DFT results

GGA-PBEsol predicts that a (101̄0) slab of Ba₂YS₃ (thickness t ≈ 14 Å (ordered-cell indices), Ca substitution at the outermost Ba sites) has an average nearest-neighbor distance ⟨d_NN⟩ of 2.816 Å, a separation of the outermost nuclei along the surface normal of 12.71 Å and a nearest-neighbour separation between a substitutional atom and the host film of 2.739 Å.

r2SCAN meta-GGA predicts that the (010) surface plane of orthorhombic ordered Hg₀.₅Zn₀.₅S in Pna2₁, #33 (film thickness 7.9 Å) has an electron affinity (EA) of 4.21 eV.